{"formula": "Ag2ZnGeTe4", "sg": "I-42m, #121", "case": "neutral Zn monovacancy, relative to the pure elements, supercell of 32 atoms", "xc": "DFT (r2SCAN)", "energy of formation [eV]": 1.6}
{"formula": "PtPd6Cu intermetallic", "sg": "P4/mmm, #123", "xc": "DFT (r2SCAN)", "lattice constant a [Å]": 3.876, "lattice parameter c [Å]": 7.756}
{"formula": "Sc6CuTeSe", "sg": "P-6, #174", "xc": "DFT (r2SCAN)", "bulk elastic modulus [GPa]": 78}
{"formula": "Ca2ScO3 (calcium scandium oxide)", "sg": "Immm, #71", "case": "(001) surface plane, 19.7 Å thin film", "xc": "MS0", "remark": "doubtful: it includes the strain energy of another functional's geometry", "specific surface energy [J/m^2]": 0.6}
{"formula": "Ag2Cu intermetallic", "sg": "P4/mmm, #123", "xc": "r2SCAN+D3(BJ)-ATM+SOC", "near-Fermi-level density of states (DOS, window half-width ≈ 0.4 eV) [states/eV per atom]": 0.264}
{"formula": "HfSnS3Se", "sg": "Imm2", "case": "(110) surface, 10.4 Å film", "xc": "PET-OMAD-S (machine-learned potential)", "specific surface energy [J/m^2]": 0.4}
{"formula": "Ta3MoAsP3", "sg": "Amm2", "case": "neutral As interstitial, 24-atom cell", "xc": "hybrid DFT (HSE06)", "remark": "doubtful: the average over energy may be far from the value at the Fermi level itself, and can even change the other way", "near-Fermi-level density of states (DOS, window half-width ≈ 0.4 eV) [states/eV per atom]": 0.302}
{"formula": "Ti5NbC3N3", "sg": "P3m1", "case": "neutral N vacancy (site 2 of 3), 48-atom cell", "xc": "DFT (PBEsol)", "near-Fermi-level density of states (DOS, window half-width ≈ 0.4 eV) [states/eV per atom]": 0.329}
{"formula": "Y2CrAgC (yttrium chromium silver carbide)", "sg": "P4/mmm, #123", "xc": "DFT (PBEsol)", "near-Fermi-level density of states (DOS, window half-width ≈ 0.4 eV) [states/eV per atom]": 0.581, "spin polarisation near the Fermi level [%]": -16.00, "largest on-site spin moment [μ_B]": 1.953}
{"formula": "chalcopyrite zinc tin nitride(110)", "sg": "I-42d, #122", "case": "5.0 Å thin film", "xc": "AM05", "electron affinity [eV]": 4.4}
{"formula": "YCo2BGe", "sg": "I4mm, #107", "xc": "DFT (r2SCAN)", "lattice constant a [Å]": 3.716, "lattice parameter c [Å]": 9.751, "crystallographic density D_x [g/cm³]": 7.158, "mean distance to the closest neighbouring atom [Å]": 2.259, "closest atom–atom distance [Å]": 2.042}
{"formula": "In6N2P3Sb", "sg": "Pm", "xc": "DFT (PBEsol)", "near-Fermi-level density of states (DOS, window half-width ≈ 0.4 eV) [states/eV per atom]": 0.112}
{"formula": "Cu2ZnGeS2Se2", "sg": "Fmm2, #42", "case": "neutral Ge monovacancy, relative to the pure elements, supercell of 32 atoms", "xc": "DFT (PBEsol)", "energy of formation [eV]": 2.5}
{"formula": "perovskite strontium hafnium sulfide", "case": "Sr-site Pb, 1 out of 8", "xc": "DFT (PBEsol)", "substitution energy E_sub [eV]": 3.6}
{"formula": "HfAuIn intermetallic", "sg": "Cmcm, #63", "case": "(001) surface plane, 5.1 Å thin film", "xc": "r2SCAN+SOC", "near-Fermi-level density of states (DOS, window half-width ≈ 0.2 eV) [states/eV per atom]": 0.763}
{"formula": "Sc6CN2", "case": "(100) film, about 14 Å thick (on the ordered crystal's own axes), with Ga for the outermost Sc", "xc": "DFT (PBEsol)", "WF [eV]": 4.3}
{"formula": "Ba2YSnO6", "sg": "Fm-3m", "xc": "DFT (PBEsol)", "formation energy [eV/atom]": -2.6}
{"formula": "V2Pt2S3Se5", "sg": "P1, #1", "case": "vanadium-site Cr (next to 3 S and 3 Se), 1 out of 4", "xc": "r2SCAN+rVV10", "total magnetic moment per cell [μ_B]": 5.003, "largest on-site spin moment [μ_B]": 2.789}
{"formula": "HgZnSTe", "sg": "I2_12_12_1, #24", "case": "neutral Zn monovacancy, relative to the pure elements, supercell of 32 atoms", "xc": "DFT (LDA)", "energy of formation [eV]": 2.3}
{"formula": "Sn2Si5", "sg": "C2/m", "case": "neutral Sn vacancy (next to 3 Si and 1 Sn), 42-atom cell, Sn-rich", "xc": "DFT (PBEsol)", "remark": "doubtful", "energy of formation [eV]": 2.5}
{"formula": "Zn2Cl3Br", "sg": "Pmm2, #25", "case": "Zn-site Al (next to 2 Br and 2 Cl), 1 out of 8", "xc": "PBEsol+D3(BJ)", "remark": "doubtful: it includes the strain energy of another functional's geometry", "substitution energy E_sub [eV]": 1.2}
{"formula": "MgMnPd14 intermetallic", "sg": "P4/mmm, #123", "case": "neutral Mn-on-Pd antisite (site 1 of 5), relative to the pure elements, supercell of 32 atoms", "xc": "OFR2", "remark": "doubtful: it includes the strain energy of another functional's geometry", "energy of formation [eV]": -0.9}
{"formula": "CdSn3Se4 (cadmium tin selenide)", "sg": "P4/mmm, #123", "case": "(110) surface plane, 8.8 Å thin film", "xc": "DFT (r2SCAN)", "ionization energy [eV]": 4.0}
{"formula": "Hf5CN4", "sg": "I4/mmm", "case": "(110) surface, 9.0 Å film", "xc": "DFT (LDA)", "WF [eV]": 2.5}
{"formula": "PdNiZn5 intermetallic", "sg": "P4/mmm, #123", "case": "neutral Zn self-interstitial, relative to the pure elements, supercell of 28 atoms", "xc": "rVV10", "remark": "doubtful: it includes the strain energy of another functional's geometry", "energy of formation [eV]": 0.0}
{"formula": "CoCu2 intermetallic", "sg": "P2/m, #10", "case": "(001) surface plane, 12.3 Å thin film", "xc": "DFT (r2SCAN)", "near-Fermi-level density of states (DOS, window half-width ≈ 0.2 eV) [states/eV per atom]": 0.586, "spin polarisation near the Fermi level [%]": -49.87, "largest on-site spin moment [μ_B]": 1.982}
{"formula": "YGe2NbO8", "sg": "I-4m2, #119", "xc": "DFT (LDA)", "calculated largest energy gap near the Fermi level [eV]": 2.889, "calculated highest occupied to lowest unoccupied eigenvalue gap [eV]": 2.889}
{"formula": "orthorhombic BaCu2Se2(001)", "case": "16.0 Å thin film", "xc": "DFT (PBEsol)", "ionization energy [eV]": 3.0}
{"formula": "Sc5Cu4Al intermetallic", "sg": "P4/mmm, #123", "case": "(101) surface plane, 12.6 Å thin film", "xc": "PET-MAD-S 1.6 (machine-learned potential)", "specific surface energy [J/m^2]": 1.8}
{"formula": "CaBe2Ge2-type CeNi2As2(100)", "case": "8.3 Å thin film", "xc": "DFT (r2SCAN)", "near-Fermi-level density of states (DOS, window half-width ≈ 0.2 eV) [states/eV per atom]": 1.399}
{"formula": "HgZn4Te5", "sg": "Imm2", "case": "(100) surface, 8.7 Å film", "xc": "DFT (LDA)", "electron affinity [eV]": 3.8}
{"formula": "Mg3YZn3", "sg": "P63/m", "case": "(0001) surface, 9.1 Å film", "xc": "r2SCAN+D3(BJ)-ATM", "specific surface energy [J/m^2]": 1.1}